Computed values

Ta₂ZnO₆ (P4₂/mnm, no. 136), Cr(Zn), 1/4 substitution by r2SCAN+rVV10 → energy of substitution -0.46 eV